Crystal	Space group	System	Method	Remark	Result
BiInSeTe2	-	2D form, two monolayers in the same orientation, tellurium above indium	LDA	doubtful	ionization potential 5.60 eV
ZrSnSe2S2	Cmm2, orthorhombic	m/n superlattice, m = 2, n = 2	GGA-PBEsol	-	volume 24.6 Å³ per atom
InGaN2	I-42d	-	PET-OMat-S (machine-learned potential)	-	volume 13.8 Å³ per atom
SrAl4	I4/mmm, tetragonal	-	GGA-PBEsol	-	density of states within about 0.4 eV of the Fermi level 0.290 states/eV per atom